Calculated properties

Calculations on Sr3InO (Pm-3m) with LAK yield a calculated energy gap of 0.00 eV.
With DSH, we obtain for MgCdZn2O4 (R3m) a calculated energy gap of 2.90 eV.
Calculations on Ta₄WMoRu₂ (Amm2) with HSE12s+SOC yield a calculated energy gap of 0.00 eV.
With r2SCAN, we obtain for CsTlCu₂Br₃Cl (P1) ((001)-plane biaxial strain: -2.4%) a calculated energy gap of 2.86 eV.
Calculations on Rb₂CuBr₃Cl (Amm2) (constrained to the Rb₂AgBr₃Cl lattice) with HSE06 yield a calculated energy gap of 1.97 eV.
In the lab, HfO2 (phase not stated) shows a band gap of 6.0 eV (gate dielectric). Calculations on polar orthorhombic HfO₂ (Pca2₁) ((001)-plane biaxial strain: -3%) with r2SCAN0 yield a calculated energy gap of 7.14 eV.
With TASK, we obtain for K₂TeO₄ (I4/mmm) (constrained to the Rb₂TeO₄ lattice) a calculated energy gap of 2.15 eV.
Calculations on Ga₂GeSe (I4̄2d) with HSE06 yield a calculated energy gap of 1.20 eV.